At the WC level, intermetallic Mn3NiZn4 (Cmmm) shows a calculated bandgap of 0.00 eV.

At the PET-OMat-S (machine-learned potential) level, Nb2CSi (R-3m) (remark: without LO-TO splitting) shows a highest Γ-point phonon frequency of 621 cm^-1.

At the GGA-PBE level, the tungsten rhenium telluride WReTe4 (P-6m2) shows a DOS within ~0.2 eV of E_F of 0.574 states/eV per atom.

At the GGA-PBE level, the magnesium cadmium zinc oxide Mg2CdZnO4 (P3m1) ((11-20) biaxial strain, ε = +3.6%) (remark: doubtful) shows a static ε_r of 9.5.

At the GGA-PBE level, CdMgSSe (Pmm2) shows a hole effective mass (harmonic mean over directions) of 0.414 mₑ.

According to GGA-PBEsol, ZrTi3Si3Ge (Pm) has a DOS within ~0.2 eV of E_F of 0.299 states/eV per atom.

According to GGA-PBE, intermetallic Mn8Fe5Ni3 (P4/mmm) has a lattice parameter along the a axis of 5.705 angstrom and a c of 5.725 angstrom.

At the PET-MAD-S 1.6 (machine-learned potential) level, the barium strontium titanium oxide Ba2SrTi3O9 (P4mm) ((100) biaxial strain, ε = +1.5%) shows an atomic volume of 12.9 Å³/atom.

According to SevenNet-0 (machine-learned potential), low cristobalite (SiO2) (-0.5% uniaxial strain parallel to [001]) has an E(ε) − E(0) of 0.051 meV/atom and a uniaxial stress (tension positive) of -0.204 GPa.

According to HSE, NiO (P42/mmc) (+2% uniaxial strain along [100]) has a calculated bandgap of 2.27 eV. Experimentally, unstrained NiO (rock-salt, Fm-3m) has a band gap of 4.0 eV (approximate, gap for the d states).

At the GGA-PBEsol level, rutile VO2 ((110) biaxial strain, ε = -1.2%) shows a calculated bandgap of 0.00 eV. Experiment gives unstrained VO2 (P21/c) an optical gap of 0.6 eV (threshold of d-d transitions, optical absorption).

At the GGA-PBE level, the molybdenum nitride MoN (P63mc) (under a pressure of 10 GPa, initially wurtzite-type) shows an atomic volume of 11.5 Å³/atom.

At the r²SCAN level, Zr2W2C3 (R3m) (+0.5% biaxial strain in the (0001) plane) shows a calculated bandgap of 0.00 eV.

At the rev-vdW-DF2 level, the molybdenum tin telluride MoSnTe4 (P3m1) shows a calculated density of 7.098 g/cm³, a mean nearest-neighbor separation of 2.884 angstrom, a lattice parameter along the a axis of 3.743 angstrom, a c of 13.98 angstrom and a ⟨d_NN⟩ (Mo site, 6-fold coordination) of 2.777 angstrom.

According to GGA-PBEsol, intermetallic TaWMo6 (Pm) ((001) biaxial strain, ε = +1%) has a lattice parameter along the a axis of 2.760 angstrom, a b-axis lattice constant of 4.503 angstrom, a c of 10.22 angstrom, a calculated density of 12.34 g/cm³, a mean nearest-neighbor separation of 2.683 angstrom and a shortest Ta–neighbor distance in the first coordination shell of 2.735 angstrom.

At the PBE+rVV10L level, Ge2SbGaTe5 (P3m1) ((0001) biaxial strain, ε_∥ = +2%, ε_⊥ = 0) shows an E(ε) − E(0) of 6.466 meV/atom and a ⟨σ_∥⟩ (tension positive) of 1.789 GPa.